First-principles data

[PBEsol] TaMo5Ir6 in Pmm2: formation energy = -0.38 eV per atom